## shorted FeCAP made of (001)-oriented Pca21 Hf₀.₅Zr₀.₅O₂ and (111)-oriented, titanium-terminated TiN electrodes, 8 cation planes thick, ordered alloy, rock-salt TiN strained to fit the film, abrupt single-domain model, polarization counted from cubic fluorite, polarized from bottom to top, with one added O atom in the bottom electrode, one per 79 Å², neutral cell
spin-polarized r²SCAN+rVV10 on geometries relaxed without spin results
remark: not checked against measurements; an electrode reconstructed; the defect may be spread over several sites; the film became distorted at an interface
ΔE_f(added O), O₂ reference at 0 K, uncorrected: -4.94 eV

## short-circuited W(110)/Pca2_1-Hf₀.₅Zr₀.₅O₂(001)/W(110) heterostructure, 8 cation planes thick, ordered alloy, bcc W strained to fit the film, abrupt single-domain model, polarization counted from cubic fluorite, polarized from bottom to top, with one added O atom in the top electrode, one per 79 Å², neutral cell
PBEsol with a finer k-mesh on r²SCAN+rVV10 geometries results
remark: not checked against measurements
ΔE_f(added O), O₂ reference at 0 K, uncorrected: -1.40 eV